Crystal & Space group & Case & Method & Result \\
\hline
Al$_4$MgAgLa & P4/mmm & - & PET-OMAD-S (machine-learned potential) & lowest Γ-point phonon frequency excluding acoustic modes (imaginary reported as negative) 81.65 cm-1 \\
Sr$_2$KO$_6$I & R-3 & - & LDA & atomic volume 15 Å3/atom \\
TiNi2Pb & Fm-3m & on the lattice of TiNi2Sn & PBEsol & lowest Γ-point phonon frequency excluding acoustic modes (imaginary reported as negative) 133.1 cm-1 \\
ordered Ba$_{0.5}$Ca$_{0.5}$LiZn & P-3m1 & - & r2SCAN+SOC & calculated electronic band gap 0.0 eV \\
Cu$_2$YLaO$_4$ & P-3m1 & - & r2SCAN+D3(BJ) & m$_e$* 0.85 m_0 \\
Sn2Ge5C & Cmm2 & +1.6% biaxial strain in the (100) plane & SOGGA & electronic DOS in a window of about ±0.2 eV centered on the Fermi energy 0.201 states/eV per atom; total energy per atom referenced to zero strain 3.977 meV/atom; mean in-plane stress σ$_∥$ (positive = tensile) 1.705 GPa \\
GaCo$_2$Ge & Fm-3m & biaxially strained by +4.5% in the (001) plane & MACE-MPA-0 (machine-learned potential) & lowest Γ-point phonon frequency excluding acoustic modes (imaginary reported as negative) 106.8 cm-1 \\
Ir$_3$Rb$_2$CsS$_6$ & Cm & - & PBEsol & atomic volume 21 Å3/atom \\
Nb$_5$C$_2$N$_3$ & P-6m2 & - & PET-OMat-S (machine-learned potential) & lowest Γ-point phonon frequency excluding acoustic modes (imaginary reported as negative) 98.26 cm-1 \\
MgK$_2$H$_3$F & Immm & - & r2SCAN & static ε$_r$ 7 \\
ZrTaRu & I4mm & - & r2SCAN & intrinsic resistivity at 300 K 8 micro-ohm cm \\
Cu$_2$NiSc$_3$ & P4/mmm & with the lattice vectors of Sc$_3$NiZn$_2$ & r2SCAN & intrinsic resistivity at 300 K 25 micro-ohm cm \\